First-principles data

With r2SCAN, we obtain for the oxygen–aluminum complex (Oᵢ–Al_Y) in cubic Y₂O₃ (Ia3̄) (charge state 0, at the Y site coordinated by 6 O at 2.25–2.33 Å) (remark: such values missed their lab check, which had only other elements) an initial-state Y 3d binding-energy shift from the perfect crystal (one atom 3.2 Å from the defect's centre) of 0.05 eV, an initial-state Y 3d binding-energy shift from the perfect crystal (mean over 2 atoms 3.4 Å from the defect's centre) of -0.04 eV, an initial-state Y 3d binding-energy shift from the perfect crystal (mean over 2 atoms 3.6 Å from the defect's centre, the lower in value of 2 sorts there) of 0.12 eV, an initial-state Y 3d binding-energy shift from the perfect crystal (one atom 3.6 Å from the defect's centre, the higher in value of 2 sorts there) of 0.23 eV and an initial-state Y 3d binding-energy shift from the perfect crystal (one atom 4.0 Å from the defect's centre) of 0.24 eV.